At the DFT (LDA) level, Si substituting for Sb (site 3 of 7) in In2Ga2Al3Sb7 (P1) (1 in 14) (remark: doubtful: it includes the strain energy of another functional's geometry) shows a ΔE_sub of 0.9 eV.